| compound | case | functional | remark | energy of the segregated solute minus that of the solute on a substitutional site in bulk Al₃Sc [eV] |
|---|---|---|---|---|
| Mn substituting for Al at the coincidence interface of Al₃Sc(111) with Si-terminated 3C-SiC(111) | on the most strongly compressed Al site, 1.16 nm²/solute, 4:13 matched surface cells, rotated 13.9°, SiC strained by 4.1%/4.1% | DFT-r2SCAN | not checked against measurements; an idealized interface, with no sites tried inside the SiC | 0.13 |
| substitutional S on the Sc sublattice at the Al₃Sc(111)/N-terminated wurtzite AlN(000-1) coincidence interface | solute on the most open Sc site, one per 1.16 nm², 4:13 cell match, 13.9° rotation, AlN strain 3.2% and 3.2% | DFT-r2SCAN | not checked against measurements; an idealized interface, with no sites tried inside the AlN; the solute relaxes over 1 Å off that site | -2.33 |
| W substituting for Sc at the Σ3 (112)[1-10] symmetric tilt grain boundary in L12 Al3Sc | substituting on the most open Sc site, one solute atom per 1.64 nm² | DFT-r2SCAN | not checked against measurements | -0.47 |
| P at the Sc site in the (111)-oriented Al₃Sc/TiN coincidence-lattice interface with N-terminated TiN | solute on the most open Sc site, one per 0.87 nm², 1:4 cell match, 0° rotation, TiN strain -3.4% and -3.4% | DFT-r2SCAN | not checked against measurements; an idealized interface, with no sites tried inside the TiN | -0.77 |